{"formula": "Cl₂ on clean monoclinic HfO₂(1̄11)", "case": "coverage 0.76 per nm², reacted: split into Cl (on O) and Cl (on Hf), 1 Cl-Cl bond opened", "xc": "ωB97M-V//r²SCAN+rVV10", "remark": "not checked against measurements; other products may be lower", "E_ads for reactive adsorption from the gas phase (negative if exothermic) [eV]": -1.60}